Calculated properties

Within r2SCAN, Ag5Au3Sn4O12 [P-62m] (wavelength: 633, thickness: 10) is found to have a color coordinate a* of 0.00, a b* value of -2, a C*_ab of 2, a flat-surface absorptance averaged over the solar spectrum of 81 %, a daylight transmittance at a film thickness of 10 nm of 80 % and a photon-energy span of the hyperbolic band of 0.00 eV.